Computed values

1. Gd2Ba7O10 (R-3m): DFT-HSE06 formation energy from the elements -2.79 eV per atom
2. KHg2-type Al2Sr: DFT-r2SCAN formation energy from the elements -0.30 eV per atom
3. Sc2Cu2Ba4O9 (Fmmm): DFT-r2SCAN formation energy from the elements -2.70 eV per atom
4. PbCaP2Se6 (P2_1): r2SCAN+rVV10 formation energy from the elements -0.74 eV per atom
5. MnW4B5 (Cmcm): DFT-r2SCAN formation energy from the elements -0.39 eV per atom
6. Lu2B3C5 (Amm2): DFT-r2SCAN formation energy from the elements -0.25 eV per atom
7. Sn6Mn6Li (P6/mmm): DFT-r2SCAN formation energy from the elements -0.08 eV per atom
8. Sr7Sb4 (C2/m): DFT-r2SCAN formation energy from the elements -1.07 eV per atom
9. RbTl4F5 (I-4): PBE0 formation energy from the elements -1.94 eV per atom
10. EuHF (Pnma): DFT-r2SCAN formation energy from the elements -2.36 eV per atom
11. CoNiLi2O4 (C2/m): r2SCAN+U formation energy from the elements -1.56 eV per atom
12. Rb2Cs3Br2Cl3 (P4/mmm): r2SCAN+rVV10 formation energy from the elements -2.19 eV per atom
13. MnICl (C2/m): r2SCAN+U formation energy from the elements -1.24 eV per atom
14. Tl2MnF5·H2O (Cmcm): r2SCAN+U+rVV10 formation energy from the elements -2.06 eV per atom
15. PbPdRh (Pnma): DFT-r2SCAN formation energy from the elements -0.13 eV per atom
16. W3K2O9 (P4/mmm): DFT-r2SCAN formation energy from the elements -2.34 eV per atom
17. FeCoCs3O5 (Cmcm): r2SCAN+U formation energy from the elements -1.48 eV per atom
18. AgVF7 (Cmcm): r2SCAN+U formation energy from the elements -2.20 eV per atom
19. Bi4Pb2Sb2Te11 (R-3m): DFT-r2SCAN formation energy from the elements -0.28 eV per atom
20. Zr4H3 (I4_1/amd): DFT-r2SCAN formation energy from the elements -0.40 eV per atom
21. Hf2GeO6 (P42/mnm): DFT-PBE formation energy from the elements -2.77 eV per atom
22. Ta6Te2Se (Pmmn): r2SCAN+rVV10 formation energy from the elements -0.35 eV per atom
23. Sn2Hg2Ba (I4/mmm): DFT-r2SCAN formation energy from the elements -0.45 eV per atom
24. Al2Cd2Te5 (C2): DFT-r2SCAN formation energy from the elements -0.57 eV per atom
25. La3Pd3SnP2 (P63/mmc): DFT-r2SCAN formation energy from the elements -1.24 eV per atom
26. ReLi2O3 (C2/m): DFT-r2SCAN formation energy from the elements -1.95 eV per atom
27. C40 chromium disilicide: DFT-PBE formation energy from the elements -0.36 eV per atom [observed: formation enthalpy = -77.3 kJ/mol, or -0.267 eV/atom (298 K)]
28. Rh2Mg2Ba (I4/mmm): DFT-r2SCAN formation energy from the elements -0.30 eV per atom
29. OsNa2F6 (P-31m): r2SCAN+rVV10 formation energy from the elements -2.44 eV per atom
30. Sr2CoO4 (P21): DFT-r2SCAN formation energy from the elements -2.25 eV per atom
31. Mn3CuCl8 (C2/m): r2SCAN+U+rVV10 formation energy from the elements -1.37 eV per atom
32. LaCo3PtBe4 (I4mm): DFT-r2SCAN formation energy from the elements -0.29 eV per atom